We ran r2SCAN+rVV10 with HSE06 band edges + a hydrogenic model with r2SCAN's band mass on Ge$_{In}$ in ordered In$_{0.75}$Al$_{0.25}$As (space group #215) (ordered alloy) (remark: spin-orbit coupling matters here, and is left out; this method missed its lab check) and found that its transition level above valence band (+1/0) is 1.03 eV and its transition level below conduction band (+1/0) is 0.00 eV.

When the reaction Si2H6(g) → Si2H5* + H* (dissociative adsorption) at the two atoms of one dimer (bare Si and bare Si) on clean Si(001)-2×1 with a single Sn atom immediately beneath the site (2.36 nm² supercell) is calculated with transition-state theory on HSE06-D3(BJ)//r2SCAN+rVV10 (remark: r2SCAN+rVV10 missed its lab check on barriers), the log10 of the rate constant of crossing the barrier in s⁻¹ (from the adsorbed state, 1000 °C) is 11.2.

When the gas-phase reaction COF2 → COF + F is calculated with r2SCAN-D4//PBE0-D3(BJ), the bond dissociation enthalpy at 298 K is 501.5 kJ/mol.

We ran transition-state theory on HSE06-D3(BJ)//r2SCAN+rVV10 on the reaction [C4H8O]H* + Ru(EtCp)2 → [C4H8O]Ru(EtCp)* + EtCpH (Ru(EtCp)2 = bis(ethylcyclopentadienyl)ruthenium) at a full inhibitor layer of butanal (bound by butanal + H* → C4H9O*; 3.0 per nm²) on hydroxylated monoclinic ZrO$_2$($\bar{1}$11) facet bearing 4.5 bridging OH groups per square nanometer (in-plane cell area 1.33 nm², pressure of the gas 10 Pa) (remark: not checked against measurements; from a constrained structure, not a true saddle; the separated products may be too high; with estimated vibrations) and found that its log10 of the net rate per site in s⁻¹, ignoring competing reactions (150 °C) is -20.6, its log10 of the net rate per site in s⁻¹, ignoring competing reactions (250 °C) is -17.0 and its log10 of the net rate per site in s⁻¹, ignoring competing reactions (350 °C) is -14.6.

We ran r2SCAN+rVV10 on the reaction Si-CH3 + HCl → Si-Cl + CH4 of one molecule with one Si-CH3 bond in amorphous hydrogenated silicon carbonitride (a-SiCN:H) containing 39 at.% hydrogen (Si$_{36}$N$_{22}$C$_{28}$H$_{54}$ model) (attack on Si bonded to 2 N and 2 C, cleaving one typical 1.86 Å bond to C that carries 3 H and 1 Si, at 110°, 110° and 113° to that bond) (remark: the glass is a bond-switching model; the highest of 2 saddles; a higher saddle may lie on the way) and found that its zero-point correction to the transition-state energy (relative to the free gas and the empty glass) is 0.04 eV.

We ran transition-state theory on r2SCAN+rVV10 on HfI4 adsorbed on a full inhibitor layer of aniline (bound by aniline → C6H6N* + ½ H2; 1.9 per nm²), less one molecule per cell, on clean Ru(0001) surface (in-plane cell area 1.57 nm², pressure of the gas 10 Pa) (remark: not checked against measurements; with estimated vibrations) and found that its log10 of the equilibrium fractional coverage by the intact molecule, ignoring reactions (250 °C) is 0.0.

We ran RPBE//r2SCAN+rVV10 on the removal of one surface atom as H2O(g) on hydroxylated anatase TiO$_2$(001) at 4.7 terminal OH per 100 Å² after adsorbing 4.7 HF per 100 Å² (1.28 nm² supercell) (remark: not checked against measurements; a rebuilt layer, which a real surface needn't reach; an upper bound) and found that its removal energy (at the easiest site found, with any ligands taken from the surface) is 0.48 eV.

We ran r2SCAN on r2SCAN+rVV10 geometries on an In atom (in C10H14InO4; bonded to 4 O, and to 2 O of the surface) of the adsorbed product of the step O-H* + In(acac)3 → O-In(acac)2* + Hacac on amorphous InGaZnO4 with 6.9 OH per nm² (coverage 0.86 per nm²) (remark: one small patch, and a learned potential made the glass; the surface is metastable, as it has a lower form; the product may have lower forms) and found that its Bader charge of In (ground state) is 2.03 e, its Bader charge of In (with the core hole, counting its charge) is 2.50 e and its adsorbate's gain of Bader electrons with the core hole (which overstates the charge transfer) is 0.24.

When an O atom (bonded to 3 In and 1 Zn; 2.99 Å from the defect) at interstitial H (charge +1; as a hydroxyl; nearest metals Zn at 2.3 Å, Zn at 2.6 Å, In at 2.6 Å, In at 2.6 Å and Ga at 2.8 Å) in a-In–Ga–Zn–O with cation ratio In:Ga:Zn = 5:1:3 is calculated with HSE06 on r2SCAN geometries (remark: such values missed their lab check; a learned potential made the glass; the sign means little, as η is near 1), the quadrupole coupling C_Q of ¹⁷O is 1.74 MHz.

We ran hybrid DFT (HSE06) on N on Si's site in diamond cubic Si (space group Fd-3m) (charge 0, spin 1/2, about C3v symmetry, nucleus: Si with 4 Si at 2.35 Å, 3.73 Å from the atom with the most spin, mean of 3 alike) (remark: the isotropic part lacks core polarization) and found that its isotropic ²⁹Si hyperfine coupling a is -32.8 MHz and its axial ²⁹Si hyperfine coupling b (A∥ = a + 2b) is -3.92 MHz.

We ran DFT (r2SCAN) on Cl on Te's site at the coherent twin boundary on (111) in ZnTe (space group F-43m) (a rotation twin, charge +1) and found that its Bader charge of Cl (on the site nearest the fault plane) is -0.69 e, its distance from Cl to its nearest atom (on the site nearest the fault plane) is 2.591 Å, its Bader charge of Cl (far from the fault) is -0.69 e and its distance from Cl to its nearest atom (far from the fault) is 2.6 Å.

We ran harmonic transition-state theory on r2SCAN+rVV10//rev-vdW-DF2 on the reaction W(N(CH3)2)2* + H* → W(N(CH3)2)* + HN(CH3)2* on W(110) (remark: the same calculation in rev-vdW-DF2 missed its lab check on barriers; no saddle was found on the path) and found that its log10 of the forward rate constant in s⁻¹ (200 °C, per site at unit coverages) is -11.9, its log10 of the forward rate constant in s⁻¹ (300 °C, per site at unit coverages) is -7.3, its log10 of the forward rate constant in s⁻¹ (400 °C, per site at unit coverages) is -4.0 and its log10 of the backward rate constant in s⁻¹ (300 °C, per site at unit coverages) is 8.7.